DFT results

At the r2SCAN on r2SCAN+rVV10 geometries level, a Pbcn Hf₀.₅Zr₀.₅O₂ (111) slab in vacuum (5 cation layers) (indices in the a, b, c = 4.9, 5.7, 5.2 Å setting, Hf/Zr alternating plane by plane, after adsorption of 2 H₂O per side per 48 Å² cell) (remark: the same calculation in r2SCAN+rVV10 missed its lab check; it may have no barrier to the lower form; only metastable) shows a surface energy γ (mean of both faces, relative to the crystal and free H2O at 0 K) of 0.24 J/m^2.

At the DFT-PBEsol level, the band of the O-H stretch of OH bonded to Al (one mode per cell) at the reacting site after the step O-H* + HfCl4 → O-HfCl3* + HCl on hydroxylated α-Al₂O₃(1-102) surface with 4.1 terminal and 4.1 bridging OH groups per nm² (supercell cross-section 1.2 nm²) (remark: not checked against measurements; the product may have lower forms; rough, from few k-points) shows an IR intensity per cell summed over both in-plane directions of 21 km/mol.

According to RPBE//rev-vdW-DF2, the reaction Ta(NH3)Cp2* → Ta(NH2)Cp2* + H* on N-terminated ε-TaN(10-11) has an ETS − EIS, with the adsorbed reactant as initial state of 0.89 eV.

At the DFT-r2SCAN level, wurtzite ZnO with Ge on 2.08% of the cation sites and compensating vacancies on 2.08% of the cation sites (stress-free, one quasi-random Zn46GeO48 cell, uniform polarization reversal through the layered hexagonal structure) (remark: not checked against measurements) shows an energy barrier for polarization reversal of 103.5 meV per formula unit, an energy difference between the reversed and initial states at fixed dopant positions of 0.0 meV per formula unit and a spontaneous polarization Ps (half the switched charge along c) of 84.5 μC/cm2.

At the transition-state theory on r2SCAN+rVV10 level, the reaction O-Ti(NMe2)3* + H2O → O-Ti(NMe2)2(OH)* + HNMe2 (co-reactant's ligand exchange; following O-H* + Ti(NMe2)4 → O-Ti(NMe2)3* + HNMe2; the grafted Ti is bonded to two O of the surface) on hydroxylated m-ZrO₂(-111) (4.5 bridging OH nm⁻²) (slab area 1.33 nm² per cell) (remark: this method missed its lab check on barriers; a higher saddle may lie on the way; a lower path may exist; the barrier may be largely the molecule's release from another site) shows a decadic logarithm of the rate of passage over the barrier (s⁻¹ per empty site) starting from gas at 1 Torr and 300 °C of -0.1, a decadic logarithm of the rate of passage over the barrier (s⁻¹ per empty site) starting from gas at 1 Torr and 400 °C of 0.1, a log_10 k(100 °C) for barrier crossing by the adsorbed reactant (k in s⁻¹) of -5.2, a log_10 k(200 °C) for barrier crossing by the adsorbed reactant (k in s⁻¹) of -1.5, a log_10 k(300 °C) for barrier crossing by the adsorbed reactant (k in s⁻¹) of 0.9 and a log_10 k(400 °C) for barrier crossing by the adsorbed reactant (k in s⁻¹) of 2.7.

At the harmonic transition-state theory on rev-vdW-DF2 level, the reaction Rh(EtCp)(cod)* → Rh(cyclo[CH2CH2CHCHCH2CHCHCH])(EtCp)* + H* on Rh(211) precovered with 7.9 NH per nm² (1.78 nm² cell, cod: 1,5-cyclooctadiene) (remark: this method missed its lab check on clean surfaces' barriers; any barrier to entering the layer is left out; may be too fast, as any rise to the separated fragments isn't counted) shows a log10 of the reactive sticking coefficient at 300 °C, neglecting site blocking by the layer of -5.3.

At the DFT-HSE06 level, the Si_Hf–Sn_Hf complex in baddeleyite-type hafnium oxide (most stable configuration of each charge state) (remark: not checked against measurements) shows a shift of the defect formation energy on -1.5% hydrostatic volume change, q = -2, Fermi level pinned at the valence band maximum of 266 meV, a shift of the defect formation energy on +1.5% hydrostatic volume change, q = -2, Fermi level pinned at the valence band maximum of -246 meV, a formation enthalpy change of the defect in charge state -2 with -2% equibiaxial strain in the (001) plane, Fermi energy at the valence-band edge of 387 meV, a formation enthalpy change of the defect in charge state -2 with +2% equibiaxial strain in the (001) plane, Fermi energy at the valence-band edge of -483 meV, a formation energy change ΔE_form at the VBM for defect charge -2 (uniaxial stress ∥ [100], -1% strain) of 214 meV and a formation energy change ΔE_form at the VBM for defect charge -2 (uniaxial stress ∥ [100], +1% strain) of -226 meV.

According to HISS, the C_Si–Ti_Si complex in β-silicon nitride (total magnetization (μB): 0 for q = 0, 1 for q = -1, metastable minimum for q = -1) (remark: such values missed their lab check) has a PL FWHM (0 K, electron capture, initial charge 0) of 0.63 eV and a full width at half maximum of the emission band at 0 K for hole capture at charge -1 of 0.62 eV.